{"compound": "amorphous form of InGaZnO4", "system": "O atom (of a hydroxyl; neighbours Ga at 1.86 Å (which has 5 O), In at 2.14 Å (5 O); H at 0.982 Å; 0.98 Å from the defect) at interstitial H (charge -1; as a hydroxyl; nearest metals Ga at 2.3 Å, In at 2.8 Å, In at 2.9 Å, In at 3.2 Å and In at 3.3 Å)", "method": "DFT-r2SCAN", "remark": "such values missed their lab check; a learned potential made the glass; it may ionize in a larger cell; metals trap two of the electrons, and in HSE06 such forms are almost never as stable as charge +1", "quadrupole coupling C_Q of ¹⁷O [MHz]": 6.57, "field-gradient asymmetry η": 0.73}
{"compound": "amorphous form of In2O3", "system": "O atom (bonded to 4 In at 2.08 to 2.56 Å), defect-free quenched configuration #1", "method": "LAK on r²SCAN geometries", "remark": "such values missed their lab check; a learned potential made the glass", "quadrupole coupling C_Q of ¹⁷O [MHz]": 2.81}
{"compound": "amorphous In-Zn oxide (In:Zn = 1:1)", "system": "O atom (bonded to 2 In and 1 Zn; 2.74 Å from the defect) at interstitial H (charge -1; as H on metal; nearest metals Zn at 1.7 Å, In at 1.8 Å, Zn at 2.7 Å, Zn at 2.8 Å and Zn at 2.8 Å)", "method": "DFT-r2SCAN", "remark": "such values missed their lab check; a learned potential made the glass; usually not the lowest form at this charge", "quadrupole coupling C_Q of ¹⁷O [MHz]": 4.15, "field-gradient asymmetry η": 0.22}
{"compound": "amorphous mixed oxide of indium, gallium and zinc in the atomic proportions 2:1:1", "system": "O atom (bonded to 2 In and 1 Zn; 3.35 Å from the defect) at an O vacancy (charge 0; the missing O was bonded to 1 In, 1 Ga and 1 Zn; nearest metals Ga at 1.5 Å, In at 1.9 Å, Zn at 2.5 Å, Ga at 3.4 Å and Zn at 3.5 Å)", "method": "LAK on r²SCAN geometries", "remark": "such values missed their lab check; a learned potential made the glass", "quadrupole coupling C_Q of ¹⁷O [MHz]": 4.87}
{"compound": "amorphous In-Ga-Zn oxide (In:Ga:Zn = 1:1:2)", "system": "O atom (bonded to 1 Ga and 2 Zn; 3.51 Å from the defect) at interstitial H (charge -1; as a hydroxyl; nearest metals Ga at 2.4 Å, In at 2.6 Å, Zn at 2.9 Å, Ga at 3.1 Å and Ga at 3.3 Å)", "method": "DFT-r2SCAN", "remark": "such values missed their lab check; a learned potential made the glass; metals trap two of the electrons, and in HSE06 such forms are almost never as stable as charge +1; includes a lasting rearrangement of the glass", "quadrupole coupling C_Q of ¹⁷O [MHz]": 4.14, "field-gradient asymmetry η": 0.26}
{"compound": "amorphous mixed oxide of indium, gallium and zinc in the atomic proportions 1:1:4", "system": "O atom (bonded to 1 In, 1 Ga and 1 Zn; 3.22 Å from the defect) at interstitial H (charge +1; as a hydroxyl; nearest metals Zn at 2.5 Å, Zn at 2.5 Å, In at 2.6 Å, Zn at 2.7 Å and In at 2.7 Å)", "method": "HSE06 on r²SCAN geometries", "remark": "such values missed their lab check; a learned potential made the glass; includes a lasting rearrangement of the glass", "quadrupole coupling C_Q of ¹⁷O [MHz]": 5.41}
{"compound": "amorphous mixed oxide of indium, gallium and zinc in the atomic proportions 10:1:1", "system": "O atom (bonded to 3 In and 1 Zn at 1.89 to 2.21 Å), defect-free quenched configuration #4", "method": "LAK on r²SCAN geometries", "remark": "such values missed their lab check; a learned potential made the glass", "quadrupole coupling C_Q of ¹⁷O [MHz]": -0.50}
{"compound": "amorphous mixed oxide of indium, gallium and zinc in the atomic proportions 3:1:2", "system": "O atom (bonded to 2 Ga and 1 Zn; 4.00 Å from the defect) at interstitial H (charge +1; as a hydroxyl; nearest metals Zn at 2.2 Å, Ga at 2.5 Å, Ga at 2.8 Å, Zn at 2.8 Å and In at 3.0 Å)", "method": "LAK on r²SCAN geometries", "remark": "such values missed their lab check; a learned potential made the glass", "quadrupole coupling C_Q of ¹⁷O [MHz]": 4.34}